With RPBE, we obtain for a (0001) slab of Mg₄Ti₃N₆ (R3̄m) (remark: on (0001), nearest to Mg) an activation barrier Ea for H₂O(ads) dissociation calculated with the RPBE functional of 0.22 eV and a H₂O dissociation TS energy (RPBE) of -0.03 eV.
With RPBE, we obtain for a (110) slab of CoBe₄Si (F4̄3m) (remark: on (110), O next to Be, H to Be and Co) an activation barrier Ea for H₂O(ads) dissociation calculated with the RPBE functional of 0.41 eV, a H₂O dissociation TS energy (RPBE) of -0.43 eV and a dissociative chemisorption energy of H₂O with fragments on neighbouring sites at the RPBE level of -1.50 eV.